crystal, symmetry, case, functional, remark, result
Ca2Ag4Al5, Fmmm, -, DFT (LDA), -, average DOS within approximately ±0.4 eV of the Fermi level 0.320 states/eV per atom
In₃Al₂As₅, C2/m, "neutral aluminum-site vacancy, simulation box of 30 atoms", DFT-r2SCAN, -, average DOS within approximately ±0.4 eV of the Fermi level 0.478 states/eV per atom
MAX-phase V₂GaC, -, -, DFT (LDA), -, average DOS within approximately ±0.4 eV of the Fermi level 0.582 states/eV per atom
Ti₃Pd₅, P4/mmm, "substitutional hafnium on the palladium site (next to 9 Pd and 5 Ti), 1 in every 20 substituted", DFT-PBEsol, -, average DOS within approximately ±0.4 eV of the Fermi level 0.917 states/eV per atom
InB₄Sb₅, Cm, "neutral antimony-site vacancy (next to 2 B), simulation box of 30 atoms", DFT-PBEsol, -, average DOS within approximately ±0.4 eV of the Fermi level 0.141 states/eV per atom
RhPdZnGa, P4mm, -, vdW-DF2, -, average DOS within approximately ±0.4 eV of the Fermi level 0.358 states/eV per atom
HfWO₄, I4₁md, -, DFT-PBEsol, -, average DOS within approximately ±0.4 eV of the Fermi level 0.374 states/eV per atom; Hill-averaged shear modulus G_H 90.12 GPa; Young's modulus (Voigt–Reuss–Hill average) 241.8 GPa; elastic modulus C11 495.4 GPa; elastic modulus C12 70.14 GPa; elastic modulus C13 196.0 GPa
CdI2-type TiTe₂, -, "substitutional zinc on the titanium site, 1 in every 9 substituted", BEEF-vdW, -, average DOS within approximately ±0.4 eV of the Fermi level 0.544 states/eV per atom
SrCa₂LaIr, P2/m, "substitutional iron on the iridium site, 1 in every 6 substituted", HSEsol, -, average DOS within approximately ±0.4 eV of the Fermi level 0.617 states/eV per atom; spin polarisation in the vicinity of the Fermi level -0.24 %; highest spin moment of any atom 3.108 Bohr magnetons
SrPt₂GaAl, I4̄m2, "substitutional cobalt on the platinum site, 1 in every 10 substituted", DFT-HSE06, -, average DOS within approximately ±0.4 eV of the Fermi level 0.407 states/eV per atom
inverse trirutile WV₂O₆, -, "substitutional nitrogen on the oxygen site (site 2 of 2), doped with 8.33% nitrogen", LAK, -, average DOS within approximately ±0.4 eV of the Fermi level 0.250 states/eV per atom; spin polarisation in the vicinity of the Fermi level 99.90 %; total spin magnetic moment of the cell 7 Bohr magnetons; highest spin moment of any atom 1.784 Bohr magnetons
Ag₂Al, P6̄2m, "neutral aluminum-site vacancy (site 1 of 2), simulation box of 27 atoms", r2SCAN+SOC, doubtful, average DOS within approximately ±0.4 eV of the Fermi level 0.199 states/eV per atom